According to GGA-PBEsol, the band of the O-H stretch of hydrogen-bonded OH bonded to Si (the highest in wavenumber of 3 such; one mode per cell) at the reacting site after the step O-H* + SiMe3(OMe) → O-SiMe2(OMe)* + CH4 on amorphous SiO2 with 4.1 OH per nm² (1.5 nm² cell) (remark: not checked against measurements; one small patch, and a learned potential made the glass; the product may have lower forms) has an infrared band strength per cell for out-of-plane polarisation of 10 km/mol.